Ir2LaGe2 (P4/nmm) | DFT (r2SCAN) | G: 58 GPa | elastic modulus: 156 GPa
GaCu4Ho2Si3 (P4mm) | phonons alone in r2SCAN, at 300 K | r2SCAN electron mean free path at 300 K, including any spin-orbit correction: 14.5 nm | ρ_ph(300 K) from r2SCAN with any SOC correction: 11.11 micro-ohm cm
ZnSc2N (Cmcm) | r2SCAN, with independent particles | imaginary refractive index k of the film at 248 nm: 1.67 | index of refraction of the film at 248 nm: 2.36
IrMnCl6 (C2) | DFT (r2SCAN) | formation energy from the elements: -1.0 eV per atom
La2UTc2 (C2/c), (11-1) surface | r2SCAN+rVV10 | surface energy per unit area: 1.3 J/m2
ordered In0.5Al0.5N (Pmc2_1) | DFT (r2SCAN) | formation energy from the elements: -0.8 eV per atom
Y2SiCl2 (R-3m) | G₀W₀@r2SCAN | fast impact-ionisation onset E_onset (electrons, G0W0): 3.47 eV | theoretical G0W0 band gap used for the impact ionization rates: 0.49 eV | onset energy of fast impact ionization for holes (G0W0): 1.9 eV | hot-electron lifetime 15 eV above the conduction band edge (G0W0): 0.46 fs
SrAl9ZrO18B (P6_3) | DFT (r2SCAN) | bulk modulus: 212 GPa
HoLi3P2 (P-3m1) | r2SCAN+rVV10 | bulk modulus: 68 GPa
ZnCo2O4 (Fd-3m) | the Bethe-Salpeter equation (on r2SCAN's bands) | S_1 exciton binding energy (BSE): 0.907 eV | singlet–triplet energy gap ΔE_ST: 671.8 meV | first bright exciton's oscillator strength in its most strongly absorbed polarisation: 0.2 per nm³ | total oscillator strength of the first bright excitonic transition: 0.22 per nm³ | energy of the first non-dark singlet exciton relative to the lowest singlet: 684 meV | splitting between the lowest singlet and the lowest bright exciton: 684 meV
SnCdCu2Se3S (Cm), temperature: 300 | Boltzmann equation in PET-MAD, on a structure that the potential relaxed and DFT didn't (remark: without scattering by electrons) | average κ_L at 300 K (MLIP, BTE): 4.49 W m⁻¹ K⁻¹ | largest eigenvalue of the κ_l tensor at 300 K (MLIP + BTE): 4.82 W m⁻¹ K⁻¹ | MLIP-BTE phonon thermal conductivity at 300 K, minimised over all directions: 4.29 W m⁻¹ K⁻¹ | max/min LTC anisotropy at 300 K (MLIP-BTE): 1.12 | κ_L,avg (300 K, isotopically pure, BTE, MLIP): 4.53 W m⁻¹ K⁻¹ | a-axis lattice thermal conductivity at 300 K (BTE, machine-learned potential): 4.75 W m⁻¹ K⁻¹
BaMn4Cl12 (Im-3) | r2SCAN+U+rVV10 | G: 18 GPa | elastic modulus: 45 GPa